NbWS2Se2 (space group #187), Mo substitutional on W (Mo(W)), 1 of 4 replaced; DFT (LDA) (remark: doubtful); density of states N(E) averaged over approximately EF ± 0.4 eV: 0.403 states/eV per atom
InS (space group #225); DFT-r2SCAN; density of states N(E) averaged over approximately EF ± 0.4 eV: 0.424 states/eV per atom